Simulation summary

formula  space group  case  functional  D(E) averaged from about 0.4 eV below to about 0.4 eV above EF [states/eV per atom]
CuZnRhO4  Imma  Cd substituting for Zn, 1 in 4  DFT (PBEsol)  0.605